Sc4NiAl (F-43m) by r²SCAN => theoretical band gap E$_g$ 0.00 eV
Zr$_2$MnRh (P4/mmm) by r²SCAN => μ_0M_s 0.31 T, spin polarization ratio at the Fermi level 7 %
Sr$_2$Cr$_3$O$_8$ (P-1) by r2SCAN+U => volume 12.7 Å³/atom
Ba$_2$Mg$_4$Ge$_3$Si (P-4m2) by r²SCAN => ρλ figure of merit along the worst transport axis 744 ×10⁻¹⁶ Ω m²
Rb$_2$KWCl$_8$ (P-1) by r2SCAN+U+rVV10 => electron DOS effective mass 4.0 m0, electron effective density of states (Nc) at room temperature 2e+20 cm⁻³, splitting between the lowest CB and the next like-spin CB 0.07 eV, energy separation to the opposite-spin conduction band minimum 0.60 eV, hole eff. mass 6.7 m0, DOS effective mass m*$_{DOS}$ (holes) 5.9 m0
PbHfGeO$_5$ (C2/c) by r²SCAN => principal EFG component V$_{zz}$ at the Ge site 2.31 ×10²¹ V/m², asymmetry parameter of the electric field gradient at Ge 0.12, magnitude of e²qQ/h at the Ge site 10.9 MHz, highest nuclear quadrupole resonance frequency of germanium 1.82 MHz
TiNb$_2$Au (P4mm) by r²SCAN => Ti 3d PDOS at E$_F$ (states/eV/Ti atom) 1.09, Nb 4d PDOS at E$_F$ (states/eV/Nb atom) 0.86, Au 5d PDOS at E$_F$ (states/eV/Au atom) 0.17
SrFeAgP (P4/nmm) by r²SCAN => ρλ figure of merit along the worst transport axis 69.2 ×10⁻¹⁶ Ω m²
Fe(VO)$_2$(PO$_4$)$_2$ (P2$_1$/c) by r2SCAN+U shifted to the HSE06 gap => b-axis refractive index at 589 nm 1.95, real part of the refractive index at 589 nm with the electric field 17° off the a axis 1.95, refractive index n for 589 nm light polarised at 17° to the c axis 2.29
USb (R-3m) by r2SCAN+rVV10 => σ$_{abs}$/V for a small spherical nanoparticle in water at λ = 400–700 nm 12 μm²/μm³, σ$_{abs}$/V for a small spherical nanoparticle in water at λ = 700–1350 nm 6.5 μm²/μm³
La$_3$RhIn$_3$Si$_2$ (P-62m) by r²SCAN => σ$_{abs}$/V for a small spherical nanoparticle in water at λ = 400–700 nm 11 μm²/μm³, σ$_{abs}$/V for a small spherical nanoparticle in water at λ = 700–1350 nm 3.4 μm²/μm³
NaFeS$_2$ (C2/m) by r2SCAN + spin-orbit coupling => MCA constant 0.052 MJ/m³, E$_{MCA}$ 0.029 meV per magnetic atom
C$_{16}$H$_{11}$AgF$_2$N$_3$O$_2$P (P-1) by r2SCAN+rVV10 => single-crystal elastic constant C24 -2.4 GPa, single-crystal elastic constant C25 -4.3 GPa, single-crystal elastic constant C26 0.5 GPa, single-crystal elastic constant C34 -27.8 GPa, single-crystal elastic constant C35 -51.6 GPa, single-crystal elastic constant C36 10.3 GPa
C$_4$H$_{12}$ClP (P6$_3$mc) by r2SCAN+rVV10 => volume 10.3 Å³/atom
Cr3Si (Pm-3n) by r²SCAN => interband contribution to ε$_2$ at 3 eV 24, interband contribution to ε$_2$ at 5 eV 10
Ba6RhPtAu (P-31c) by r²SCAN => Ba 5d PDOS at E$_F$ (states/eV/Ba atom) 0.56, Rh 4d PDOS at E$_F$ (states/eV/Rh atom) 0.13, Pt 5d PDOS at E$_F$ (states/eV/Pt atom) 0.047, Au 5d PDOS at E$_F$ (states/eV/Au atom) 0.014
LaZrSbO$_6$ (P-31c) by r²SCAN => 5s orbital population per Sb atom (occupied states) 0.7, centre of gravity of the occupied Sb 5s states with respect to the top of the valence band -7.02 eV, 5p orbital population per Sb atom (occupied states) 1.0, centre of gravity of the occupied Sb 5p states with respect to the top of the valence band -3.99 eV, 2p orbital population per O atom (occupied states) 4.9, centre of gravity of the occupied O 2p states with respect to the top of the valence band -1.64 eV
ScTiAu$_4$ (P4/mmm) by r²SCAN => average Bader volume of Sc 10.1 Å³, average Bader volume of Ti 10.2 Å³, average Bader volume of Au 21.3 Å³
C$_7$H$_6$HgI$_2$N$_2$ (P2$_1$/c) by r2SCAN + spin-orbit coupling => spin splitting of the valence band 0.00 meV, linear spin-splitting coefficient for holes 0.00 eV Å, magnitude of the conduction-band spin splitting 0.00 meV, spin-splitting coefficient α for conduction electrons 0.00 eV Å
C$_{20}$H$_{24}$As$_2$Cl$_2$O$_4$S$_4$ (P-1) by r2SCAN+rVV10 => E$_{form}$ -0.20 eV/atom
SbAsSe3 (P21/m) by r2SCAN+rVV10 => electron effective mass at 18° from the a axis 0.17 m0, electron m* (∥ b) 0.43 m0, electron effective mass in a direction tilted 18 degrees from the perpendicular to the ab plane 0.62 m0
La(SeH)$_2$Cl (P2$_1$/m) by r²SCAN => theoretical E$_g$^dir 2.50 eV
CaIn$_3$Sn$_2$ (Cmmm) by r²SCAN => theoretical band gap E$_g$ 0.00 eV
SeS (Fddd) by r2SCAN+rVV10 => Se–S nearest-neighbor distance 2.20 Å